Formula	Space group	Method	Remark	Result	observed
SrSn3O7	P-1	r2SCAN	-	modulus of elasticity in shear 83 GPa; Young's modulus E 211 GPa	-
Ga5 O12 Rh1 Sc2	P-1, #2	HSE06	-	calculated band gap E_g 3.68 eV	-
Ge1 In2 N4 Zn1	I-4, #82	r2SCAN	-	magnetization M 0.00 μB/atom	-
BaCaGe	Pnma	r2SCAN	-	volume per atom 33.3 A^3/atom	-
Na1 Nb1 S1 Se1	P-6m2, #187	HSE06	-	ΔE_f -1.26 eV per atom	-
Cu1 Te2	R-3m, #166	r2SCAN+D4	-	ΔE_f 0.05 eV per atom	-
Au3 Rh3 Zn4	Pmma, #51	r2SCAN	-	density 13.15 g cm⁻³; cohesive energy E_c 3.53 eV per atom; density of states at the Fermi level 0.25 per eV per atom	-
Al9 La2	Cmcm, #63	r2SCAN	-	transport spin polarisation P_t (negative for minority spin) 0.00 %; smallest principal plasma frequency 3.03 eV; max. eigenvalue of the ω_p tensor 4.10 eV; resistivity–MFP product 18.8 10⁻¹⁶ Ω m²; ρ × λ (best axis) 16.1 10⁻¹⁶ Ω m²; ρ × λ (worst-case axis) 26.2 10⁻¹⁶ Ω m²	-
GeTe2	P63mc	r2SCAN+rVV10	-	ΔE_f 0.07 eV per atom	-
Ag2 Cs1 Se4 V1	Ama2, #40	r2SCAN+rVV10	-	bulk modulus B_0 19 GPa	-
ScInSiO5	Pnma	HSE06	-	volume per atom 10.6 A^3/atom	-
Cs1 Ir4 Nd1 Si4	P4mm, #99	r2SCAN	4f moments left out	magnetization M 0.00 μB/atom	-
C1 Si1	Pnnm, #58	r2SCAN, averaged at 300 K, over all directions	-	average effective mass of holes 1.19 m_e	C1 Si1 (phase not stated): hole mass 1 m_e
(0001)-oriented Cs1 Lu1 Te2 surface	P63/mmc, #194	r2SCAN+rVV10	about 3.3 eV more on a face of like energy	semilocal ionization energy 1.45 eV; electron affinity (semilocal DFT) -0.13 eV	-
Cl1 Nb1 S5 W2	R3m, #160	an optimally tuned hybrid with spin-orbit coupling	-	calculated band gap E_g 0.80 eV	-
In1 Nb3 O8	P21/m, #11	r2SCAN	-	ΔE_f -2.63 eV per atom	-